Simulation summary

r²SCAN run on BaCr₂O₄ [Pmmn] finished: ρ = 5.40 g/cm³, ΔE vs. competing phases = -60 meV/atom, E_coh = 5.54 eV/atom; vs observed: BaCr2O4 (orthorhombic): density = 4.9 g/cm³
r2SCAN+rVV10, from the optical spectrum run on B2 ScCu [Pm3̄m] finished: plasma frequency ωp of the free electrons = 5.60 eV
r²SCAN run on (100) Ca₂In₂O₅ surface [Pnma] finished: surface energy σ = 1.37 J m-2
r2SCAN+rVV10 run on K2S2 [P-62m] finished: atomic volume = 29.7 Å^3/atom